Simulation summary

With r2SCAN+D3(BJ)-ATM, we obtain for O5 Se1 Sr1 Zn1 [C2/c] (on the lattice of SrZnTeO5) a calculated minimum vertical band gap of 0.897 eV. With TPSS, we obtain for Ir1 K1 S2 [P-3m1] a calculated minimum vertical band gap of 1.562 eV. Calculations on Al1 B1 N2 [P-4m2] (+2.25% shear strain between [100] and [001]) with RS-DDH yield a calculated minimum vertical band gap of 4.801 eV. Calculations on Al2 As1 B1 P2 [I-4m2] (-1% uniaxial strain along [100]) with PBEsol yield a calculated minimum vertical band gap of 0.598 eV. With sX-LDA, we obtain for Br2 Cd3 Cl1 Sb1 [Pm] a calculated minimum vertical band gap of 0.957 eV. Calculations on Au1 Ba1 O2 [C2/m] with LMBJ yield a calculated minimum vertical band gap of 2.314 eV. Calculations on F3 Mo1 Na3 O3 [R3] with PBE0-1/3 yield a calculated minimum vertical band gap of 7.288 eV. Calculations on Ga2 O4 Sr1 [Pnma] with HSE06 yield a calculated minimum vertical band gap of 4.714 eV.